compound  space group  system  method  remark  result
interstitial H near the β-Ga2O3(-201)/a-Al2O3 interface  -  0.2 Å into the β-Ga2O3 from interface 1, bonded to 1 O at charge +1, bonded to 3 Al at charge -1, Fermi level at the VBM of β-Ga2O3, against H2 molecules  HISS  one site in one model; not checked against measurements  formation energy of the defect with charge q = 0 2.84 eV; formation energy of the defect with charge q = -1 6.22 eV
an O vacancy near the interface of SiO2 on Si0.75Ge0.25(001) strained to Si  -  0.9 Å into the Si0.75Ge0.25 from interface 1, total charge 0, reaction: Si-Si + H2O → Si-OH + H-Si  RPBE + transition-state theory with a kT/h prefactor  one path at one site in one model; the bonds that change differ from those named; the reactants have a lower arrangement; not checked against measurements  base-10 logarithm of the zero-point-corrected forward rate in s⁻¹ at 125 °C 7.6; base-10 logarithm of the zero-point-corrected forward rate in s⁻¹ at 400 °C 10.0
non-crystalline In-Ga oxide of metal composition In:Ga = 1:5  -  O atom (neighbours Ga at 1.86 Å (which has 4 O), Ga at 1.94 Å (6 O), In at 2.13 Å (6 O)), quenched structure 8, no defects, broadening of 1 eV, energy axis shifted so the ZnO peak matches experiment  r2SCAN with a full core hole  not checked against measurements; a learned potential made the glass  O K-edge σ_abs at peak 1 of 3 0.86 Mb; maximum cross-section σ_max of O K-edge absorption peak 2 of 3 1.21 Mb; absolute height of the 3rd of 3 oxygen K-edge absorption peaks 0.37 Mb
a Ge dangling bond (backed by two Si and one Ge) near the interface of SiO2 on relaxed Si0.5Ge0.5(001)  -  0.5 Å into the Si0.5Ge0.5 from interface 2, total charge 0, reaction: Ge-H → H in one of that atom's back bonds  HSE06  one path at one site in one model; the products have a lower arrangement; this method missed its lab check  activation energy of the reverse reaction 0.07 eV; ΔE = E_final − E_initial 1.41 eV
antipolar orthorhombic (Pbca) HfO2 with Gd on 6.25% of the cation sites and compensating vacancies on 1.56% of the O sites  -  clamped to the polar phase's (111) plane at -1% biaxial strain, in its own lowest orientation, one quasi-random Hf30Gd2O63 cell  PBEsol  not checked against measurements  energy above the polar Pca2_1 film -11.7 meV per formula unit
transition state of the gas-phase addition MoO2(acac)2 + BCl3 → MoO(BCl2O)(acac)2Cl  -  singlet path, step 2 of 2; acac: acetylacetonate  ωB97X-D3(BJ)  -  abs(ν_imag) 212 cm⁻¹; net charge of the first reactant fragment from Hirshfeld population analysis 0.26 e
TiSi2  Cmcm  free-standing 0.78 nm diameter [001] nanowire, 12 atoms per repeat, as Ti4Si8  r2SCAN  -  fraction of bulk bonds broken in the ideal cut (bond cutoff 3.1 Å) 31 %; fraction of undercoordinated atoms in the ideal bulk-cut structure 92 %
an N vacancy near the interface of Si2N2O on Si(001)  -  2.4 Å into the amorphous Si2N2O from interface 1, at a site bonded to 3 Si  HSE06  one site in one model; one charge is only metastable; the defect moves or rebonds away from this site; this method missed its lab check  +1/-1 trap level above the valence band edge of amorphous Si2N2O 2.82 eV; (+1/-1) charge transition level below the CBM of amorphous Si2N2O 2.19 eV